DFT results

[HSE06-D3(BJ)//r²SCAN+rVV10] GaP (001) 2x2 with H surface termination, reaction GaCH3(g) → GaCH3* (adsorption of a growth species), one H on each dimer, 1.18 nm² cell (remark: not checked against measurements): adsorption energy (negative if bound) = -0.95 eV